First-principles data

Q: What does CCSD(T)//ωB97X-D3(BJ) give for the polar dissociation of an isolated RuCl2(OH) molecule to RuCl2⁺ and OH⁻ by electron impact (remark: not checked against measurements; a ground state's spin is unsure)?
A: The thermochemical onset at 0 K is 10.46 eV.

Q: What does scalar-relativistic MP2 give for the Li–As pair (neutral atoms, isolated) (lowest electronic state found, relative to the separate atoms) (remark: not checked against measurements)?
A: The interaction energy at a separation of 0.1 Å is 6987.7 eV, the interaction energy at a separation of 0.125 Å is 4861.8 eV, the interaction energy at a separation of 0.15 Å is 3528.5 eV, the interaction energy at a separation of 0.2 Å is 2008.8 eV, the interaction energy at a separation of 0.25 Å is 1239.1 eV and the interaction energy at a separation of 0.3 Å is 819.0 eV.

Task: estimate the ωB97M-V//PBE0-D3(BJ) result for the gas-phase reaction Co(hfac)2 → Co(hfac) + hfac (hfac: hexafluoroacetylacetonato) (remark: not checked against measurements).
Answer: reaction enthalpy for bond cleavage at 298 K 450.2 kJ/mol, Gibbs energy change on reaction at 298 K and 1 bar 385 kJ/mol, Gibbs energy change on reaction at 500 K and 1 bar 338 kJ/mol and Gibbs energy change on reaction at 700 K and 1 bar 292 kJ/mol

Q: What does PBE0-D3(BJ) give for gaseous Ni(dmae)2 (dmae: 2-dimethylaminoethoxo) (remark: a ground state's spin is unsure)?
A: The molecular dipole moment is 0.19 D, the HOMO eigenvalue is -5.25 eV, the calculated HOMO–LUMO gap is 5.05 eV, the E_ZPE is 766.5 kJ/mol, the standard molar entropy S°_m(298 K) is 491 J/(mol K) and the calculated harmonic wavenumber of the strongest IR absorption band is 3017 1/cm.

Q: What does rev-vdW-DF2 give for O_ad on free-standing ML 2H-WSe2 at 2% tensile biaxial strain (remark: the same atoms are lower as another defect; not checked against measurements)?
A: The E_f(q = 0), O2 gas reference is 0.32 eV.

Task: estimate the scalar-relativistic ωB97M-V result for the Sb–Ba pair (neutral atoms, isolated) (lowest electronic state found, relative to the separate atoms) (remark: not checked against measurements).
Answer: interaction energy at a separation of 1.4 Å 74.52 eV, interaction energy at a separation of 1.5 Å 52.61 eV, interaction energy at a separation of 1.6 Å 36.84 eV, interaction energy at a separation of 1.8 Å 17.69 eV, interaction energy at a separation of 2 Å 8.074 eV and interaction energy at a separation of 2.2 Å 2.991 eV

Q: What does r2SCAN+rVV10 give for one Bi atom on free-standing monolayer 1H-WSe2 with a vacancy of one W and three of its Se neighbours (cut from the upper face) (where it lands from below)?
A: The QB(Bi) is 0.40 e, the Hirshfeld magnetic moment of Bi is 0.08 μB, the total spin moment of the cell is 1 μB and the shortest bismuth–tungsten distance is 2.84 angstrom.

Task: estimate the rev-vdW-DF2 result for the reaction Rh(acac)(cod)* → Rh(acac)* + cod* on Rh(111) precovered with 3.8 NH per nm² (1.57 nm² cell, acac: acetylacetonate, cod: 1,5-cyclooctadiene) (remark: this method missed its lab check on clean surfaces' barriers; DFT didn't follow the whole path).
Answer: activation barrier relative to the adsorbed reactant 2.14 eV and transition-state energy referenced to the vapor-phase reactant 0.22 eV

Task: estimate the ωB97M(2)//PBE0-D3(BJ) result for the gas-phase reaction HfCl3(NHiPr) → HfHCl3 + HN=CMe2 (remark: not checked against measurements; the saddle lies below the separated products).
Answer: enthalpy of activation at 298 K (one step) 153.2 kJ/mol

Task: estimate the LC-ωPBE-D3(BJ)/SMD//B3LYP-D4 result for Si–O bond scission in aqueous SiF3-OSiH3, a molecular model of SiO2, by H2O with the aid of H2SO4 (3 further explicit waters, etchant at 1 mol/L, its parts already together, associative path) (remark: this method missed its lab check; no saddle was found, so a constrained structure stands in for it).
Answer: ΔG‡ of TS4 (Si–O bond scission) measured from the separated reactants at 25 °C 47.0 kJ/mol

Q: What does r2SCAN (VASP) give for substitutional Mo on the Al sublattice at an anti-phase boundary on (111) in Al3Sc (space group Pm-3m, no. 221) (with a shift of 1/2[1-10])?
A: The relaxation volume at a bulk-like site far from the fault plane is 1.9 Å3.

Task: estimate the r²SCAN result for polar Pca2₁ HfO2 containing Bi on 6.25% of cation sites together with compensating O-site vacancies on 1.56% of O sites (stress-free, one quasi-random Hf30Bi2O63 cell, lowest unconstrained path found for polarization reversal in 32 formula units) (remark: not checked against measurements).
Answer: polarisation switching barrier 56.8 meV per formula unit

Q: What does HSE06 give for a-Al2O3/a-In3GaZn2O8 interface with a nearby oxygen vacancy (4.2 Å into the amorphous Al2O3 from interface 2, at a site bonded to 3 Al) (remark: one site in one model; shallow levels aren't counted; a lower structure may be missing)?
A: The q for E_VBM ≤ EF ≤ E_CBM in a-In3GaZn2O8 is 2 e.

Q: What does B2GP-PLYP-D3(BJ)//ωB97X-D3(BJ) give for the gas-phase dissociation THF → C4H7O (SMILES [CH]1CCCO1) + H (parent molecule: tetrahydrofuran) (remark: not checked against measurements)?
A: The bond dissociation energy at 0 K is 3.84 eV.

Task: estimate the B2GP-PLYP-D3(BJ)//ωB97X-D3(BJ) result for the reaction HNiPr2(g) + e⁻ → CH3CHNHCH(CH3)2⁺(g) + CH3(g) + 2e⁻ (parent molecule: diisopropylamine) (remark: this method's mean absolute error is over its lab check's limit).
Answer: thermochemical onset at 0 K 8.37 eV

Task: estimate the ωB97M-V//PBE0-D3(BJ) result for the gas-phase reaction [BiCl3]2 → 2 BiCl3 (remark: not checked against measurements).
Answer: ΔH_diss at 298 K 48.5 kJ/mol, Gibbs energy change on reaction at 298 K and 1 bar 3 kJ/mol, Gibbs energy change on reaction at 500 K and 1 bar -33 kJ/mol and Gibbs energy change on reaction at 700 K and 1 bar -69 kJ/mol

Q: What does B3LYP-D4/C-PCM give for the sixth transition state in the aqueous cleavage of the Si-O bond of Si(OH)F2-OSiH3 (a cluster model of SiO2) by two HF (3 further explicit waters, etchant at 1 mol/L, its parts already together, associative path; at this point: Si-O breaks and H transfer)?
A: The Si–O(leaving group) distance is 2.937 angstrom and the imaginary frequency magnitude is 65 1/cm.

Task: estimate the scalar-relativistic CCSD(T) result for the Ag–Hg pair (neutral atoms, isolated) (lowest electronic state found, classical scattering by the repulsive part of the potential, by centre-of-mass energy) (remark: not checked against measurements).
Answer: elastic momentum-transfer cross section Qm at 100 eV 5.79 Å²

Task: estimate the r²SCAN result for a Zn atom (neighbours O at 1.98, 2.01 and 2.02 Å; nearest metal Zn at 2.58 Å; 1.64 Å from the defect) with the most spin in its sphere at an O vacancy (charge +1; the missing O was bonded to 4 Zn; nearest metals Zn at 1.6 Å, Zn at 2.1 Å, Zn at 2.7 Å, Zn at 2.7 Å and Ga at 3.2 Å) in gallium zinc oxide (amorphous, 1 Ga per 5 Zn) (remark: not checked against measurements; a learned potential made the glass; the isotropic part lacks core polarization; this form is never the stable one in HSE06).
Answer: isotropic part of the ⁶⁷Zn hyperfine interaction 288 MHz, smallest-magnitude principal value of the ⁶⁷Zn hyperfine tensor 275 MHz, principal value of A(⁶⁷Zn) with the second-largest magnitude 281 MHz and largest-magnitude principal value of the ⁶⁷Zn hyperfine tensor 309 MHz

Task: estimate the GGA-PBEsol result for manganese replacing tantalum at the pure edge (1/2)⟨111⟩ dislocation in Ta (space group Im-3m, no. 229) (Burgers vector 1/2⟨111⟩, line along ⟨112⟩, glide plane (110), one defect per 8.0 Å of line).
Answer: Mn nearest-neighbour distance at the dislocation core 2.4 angstrom, Loewdin partial charge of the manganese atom at the dislocation core 0.34 e, lowest-energy site to core center distance 1.3 angstrom and excess Voronoi cell volume at its preferred segregation site in the solute-free core -3.2 %

Q: What does optB88-vdW//rev-vdW-DF2 give for surface-bound SiBrI on silicon-terminated C54-TiSi2(111) (remark: the same calculation in rev-vdW-DF2 missed its lab check; some starts fell apart, so it may be short-lived)?
A: The formation energy with HBr(g), SiH4(g), HI(g) and H2(g) as reference species is -2.27 eV.

Task: estimate the DLPNO-CCSD(T)/CBS//B3LYP-D4 plus ωB97M-V/SMD solvation result for Si–H bond cleavage in SiHF2-H by H2O in aqueous solution (3 further explicit waters, in pure water, associative path) (remark: this method missed its lab check).
Answer: G(reactant complex) − G(separated reactants) at 25 °C 25.9 kJ/mol, relative Gibbs energy of TS1 (Si-O bond forming and H transfer, 25 °C, separated reactants taken as zero) 59.3 kJ/mol, ΔG(separated reactants → TS2) for Si–H bond cleavage with transfer of H at 25 °C 76.0 kJ/mol and ΔG of the product complex vs. separated reactants (25 °C) -80.5 kJ/mol

Q: What does ωB97M-V//ωB97X-D3(BJ) give for the vapor-phase conversion of Si(CH3)4 and OH into Si(CH2)(CH3)3 and H2O by an abstraction mechanism?
A: The κ_Eckart (highest TS, 100 °C) is 1.1, the κ_Eckart (highest TS, 200 °C) is 1.1, the κ_Eckart (highest TS, 300 °C) is 1.1 and the κ_Eckart (highest TS, 400 °C) is 1.

Task: estimate the RPBE//rev-vdW-DF2 result for cyclopentadiene adsorbed on N/Ti-terminated TiN(100) (remark: the same calculation in rev-vdW-DF2 missed its lab check).
Answer: surface binding energy of the adsorbate, Eb (negative if bound) 0.31 eV and E_f (vs. CH4(g), H2(g)) 6.81 eV